DFT results

crystal, space group, system, method, remark, result
MgAg2SiSe4, #82, in the unit cell of MgAg2SiS4, DFT-r2SCAN, without LO-TO splitting, top optical phonon 460 cm-1
CuHg2AlSe4, #82, in the unit cell of CuHg2AlS4, r2SCAN+D3(BJ)-ATM, -, computed band gap 0.7 eV